DFT results

We ran r2SCAN meta-GGA on Sr2In3 [Fdd2] and found that its ⟨q_Bader⟩(Sr) is 1.32 e and its ⟨q_Bader⟩(In) is -0.88 e. When C4H4N2OS [P21/c, No. 14] is calculated with r2SCAN+rVV10, the ⟨q_Bader⟩(C) is 0.67 e, the ⟨q_Bader⟩(H) is 0.33 e, the ⟨q_Bader⟩(O) is -1.25 e, the ⟨q_Bader⟩(N) is -1.34 e and the ⟨q_Bader⟩(S) is -0.04 e. When TiS2I2 [C2/m, No. 12] is calculated with r2SCAN+rVV10, the ⟨q_Bader⟩(Ti) is 1.70 e, the ⟨q_Bader⟩(S) is -0.40 e and the ⟨q_Bader⟩(I) is -0.45 e. When ZrV2Ni4As4 [Pm] is calculated with r2SCAN meta-GGA, the ⟨q_Bader⟩(Zr) is 1.66 e, the ⟨q_Bader⟩(V) is 1.13 e, the ⟨q_Bader⟩(Ni) is -0.17 e and the ⟨q_Bader⟩(As) is -0.81 e. We ran r2SCAN+rVV10 on CuScCl4 [C2/c, No. 15] and found that its ⟨q_Bader⟩(Cu) is 0.68 e, its ⟨q_Bader⟩(Sc) is 2.00 e and its ⟨q_Bader⟩(Cl) is -0.67 e. We ran r2SCAN+rVV10 on MnSiS4 [C2/m] and found that its ⟨q_Bader⟩(Mn) is 1.34 e, its ⟨q_Bader⟩(Si) is 2.54 e and its ⟨q_Bader⟩(S) is -0.97 e. We ran r2SCAN+rVV10 on Cd3ZnTe4 [P-43m, No. 215] and found that its ⟨q_Bader⟩(Cd) is 0.60 e, its ⟨q_Bader⟩(Zn) is 0.62 e and its ⟨q_Bader⟩(Te) is -0.60 e. We ran r2SCAN+rVV10 on BaRhBi [C2/m, No. 12] and found that its ⟨q_Bader⟩(Ba) is 1.24 e, its ⟨q_Bader⟩(Rh) is -0.77 e and its ⟨q_Bader⟩(Bi) is -0.48 e. When Sr2Ag3Zn2 [C2/m, No. 12] is calculated with r2SCAN meta-GGA, the ⟨q_Bader⟩(Sr) is 1.32 e, the ⟨q_Bader⟩(Ag) is -0.69 e and the ⟨q_Bader⟩(Zn) is -0.29 e. We ran r2SCAN meta-GGA on Ho6WO12 [R-3] and found that its ⟨q_Bader⟩(Ho) is 2.20 e, its ⟨q_Bader⟩(W) is 3.17 e and its ⟨q_Bader⟩(O) is -1.36 e. We ran r2SCAN meta-GGA on Sr2MnPd3Sb4 [P-4m2, No. 115] and found that its ⟨q_Bader⟩(Sr) is 1.44 e, its ⟨q_Bader⟩(Mn) is 0.64 e, its ⟨q_Bader⟩(Pd) is -0.71 e and its ⟨q_Bader⟩(Sb) is -0.35 e. We ran r2SCAN meta-GGA on K3BaAc2O6 [C2/m, No. 12] and found that its ⟨q_Bader⟩(K) is 0.82 e, its ⟨q_Bader⟩(Ba) is 1.50 e, its ⟨q_Bader⟩(Ac) is 2.18 e and its ⟨q_Bader⟩(O) is -1.38 e.